DFT results

## AlNbO₄ (space group C2/c, no. 15)
DFT (r2SCAN) results
average distance d_avg from Al to the 8 nearest atoms: 2.184 Å

## Tl16AlGa (space group C2/m)
DFT-PBEsol results
average distance d_avg from Al to the 8 nearest atoms: 3.177 Å
average distance d_avg from Ga to the 8 nearest atoms: 3.213 Å

## Sr2Pt2AlGa3Si2 (space group C2)
DFT (r2SCAN) results
average distance d_avg from Al to the 8 nearest atoms: 2.814 Å
average distance d_avg from Ga to the 8 nearest atoms: 2.820 Å

## Ir4CuAlGa2 (space group Amm2)
DFT (r2SCAN) results
average distance d_avg from Al to the 8 nearest atoms: 2.595 Å